trigonal ZrMo2SiC4 [P3m1, trigonal], +1% biaxial (11-20) strain at constant perpendicular cell length by PET-OMAD-S (machine-learned potential) -> E_strained − E_unstrained 3.174 meV atom⁻¹, average in-plane stress (tensile positive) 3.952 GPa
monoclinic GaSiGe2C3N [Pm, monoclinic] by DFT (LDA) (remark: doubtful: it includes the strain energy of another functional's geometry) -> formation energy from the elements 0.0 eV atom⁻¹
C4O2Se4 [P21/c], at 6 GPa by r²SCAN+D3(BJ) -> mean atomic volume 15 Å^3/atom
monoclinic Ga4NP2As [Cm, monoclinic], -1.5% uniaxial deformation along [001] by DFT (r2SCAN) -> longest N–X distance (X = first-shell neighbor) 2.137 Å, mean transverse strain ε_trans 0.352 %
triclinic C9H8INO2S [P-1, triclinic], external pressure of 3 GPa by DFT (LDA) -> calculated smallest valence-to-conduction band gap at the same k-point 2.686 eV
tetragonal URuSb2 [P4/nmm, tetragonal] by hybrid DFT (HSE06) -> calculated energy gap 0.0 eV
orthorhombic Mn2Fe2Pt3 [Imm2, orthorhombic] by hybrid DFT (HSE06) -> calculated energy gap 0.0 eV
CrIr5 [Cmmm], spins 120° spiral by DFT (PBEsol) -> unit-cell parameter a 3.792 Å, cell length b 11.35 Å, lattice parameter c 3.802 Å, density ρ 20.57 g/cm³, average nearest-neighbor distance ⟨dNN⟩ 2.639 Å
tetragonal Ga3BiTe2 [I4/mmm, tetragonal] by vdW-DF3-opt1 -> mean atomic volume 25 Å^3/atom
rhombohedral In2Ga5P7 [R3m, rhombohedral], +4.5% strain along [0001], no Poisson relaxation by DFT (r2SCAN) -> average nearest-neighbor distance ⟨dNN⟩ 2.440 Å, shortest center-to-vertex distance in the Ga coordination polyhedron 2.419 Å, longest Ga–X distance (X = first-shell neighbor) 2.437 Å
hexagonal MgV2B6 [P6/mmm, hexagonal] by hybrid DFT (HSE06) -> DOS within ~0.2 eV of EF 0.195 states/eV per atom
Co2Pd2GaSb [P-6m2] by DFT (PBEsol) -> calculated energy gap 0.0 eV
KTiTe2 [R3m] by DFT (PBEsol) -> mean atomic volume 29 Å^3/atom
fcc Au by WC -> DOS within ~0.2 eV of EF 0.291 states/eV per atom, average Fermi velocity 13.22 10⁵ m/s
CrMnPt6 [P4/mmm], -1% biaxial strain in the (110) plane by DFT (r2SCAN) -> net magnetic moment μ 0.9 Bohr magnetons per atom
monoclinic Ca2CrSbO6 [C2/m, monoclinic] by MACE-MPA-0+D3(BJ) (machine-learned potential) -> modulus of rigidity (Hill average) 75.99 GPa, VRH Young's modulus 197.3 GPa, Hill-averaged Poisson ratio 0.298, polycrystalline P-wave velocity 7.328 km s⁻¹, polycrystalline transverse sound velocity 3.931 km s⁻¹, elastic Debye temperature θD 573.8 K
Cs3Ag2Cl3IBr [I-4m2] by DFT (r2SCAN) -> formation energy from the elements -1.5 eV atom⁻¹
rhombohedral Zn2Ga3AlO8 [R-3m, rhombohedral], +3.6% shear, axes [1-100] and [0001] by DFT (r2SCAN) -> E_strained − E_unstrained 3.551 meV atom⁻¹, τ 3.033 GPa
orthorhombic Ga3AlO6 [Cmc21, orthorhombic] by hybrid DFT (HSE06) (remark: doubtful: the result may have an error that comes from the set-up or the analysis) -> mean bond length between the Ga site and its 7 nearest neighbours 2.243 Å
rhombohedral InGa5BSb7 [R3m, rhombohedral] by PET-OMAD-S (machine-learned potential) -> modulus of rigidity (Hill average) 25.36 GPa, VRH Young's modulus 65.24 GPa, single-crystal elastic constant C11 85.46 GPa, single-crystal elastic constant C12 32.28 GPa, single-crystal elastic constant C13 29.55 GPa, single-crystal elastic constant C33 105.3 GPa
triclinic C14H12N2S4 [P-1, triclinic], external pressure of 2 GPa by HISS -> calculated smallest valence-to-conduction band gap at the same k-point 1.990 eV
orthorhombic SrP6 [Fddd, orthorhombic], external pressure of 2 GPa by DFT (PBEsol) -> mean atomic volume 19 Å^3/atom
CoPtCu5 [R3m], -2.4% biaxial strain in the (0001) plane by DFT (r2SCAN) -> mean atomic volume 12 Å^3/atom
rhombohedral CdCr2SnO6 [R3, rhombohedral] by DFT (PBEsol) (remark: doubtful) -> directionally averaged hole effective mass (harmonic mean) 3.047 m_0
tetragonal Cr5Ir [P4/mmm, tetragonal] by MACE-MPA-0 (machine-learned potential) -> mean atomic volume 12 Å^3/atom
rhombohedral In5NAs3Sb [R3m, rhombohedral] by PET-OMat-S (machine-learned potential) (remark: without LO-TO splitting) -> highest-frequency Γ mode without LO–TO splitting 471 cm⁻¹
trigonal HfSnS2Te2 [P-3m1, trigonal], +1% biaxial strain parallel to (0001) by rev-vdW-DF2 -> DOS within ~0.2 eV of EF 0.203 states/eV per atom, average in-plane stress (tensile positive) 1.080 GPa
monoclinic CsKGe2H6 [Pm, monoclinic] by DFT (PBEsol) -> polycrystalline transverse sound velocity 1.478 km s⁻¹, elastic Debye temperature θD 185.5 K
orthorhombic Mg2Hg3SeSTe3 [C2221, orthorhombic] by DFT (r2SCAN) -> directionally averaged hole effective mass (harmonic mean) 0.428 m_0
rhombohedral KBrF6 [R-3m, rhombohedral] by DFT (PBEsol) -> B0 17 GPa
trigonal LaAuZnSb2 [P3m1, trigonal] by DFT (r2SCAN) -> mean atomic volume 28 Å^3/atom
orthorhombic Ca2PdPtAu2Al4 [Amm2, orthorhombic] by hybrid DFT (HSE06) -> DOS within ~0.2 eV of EF 0.423 states/eV per atom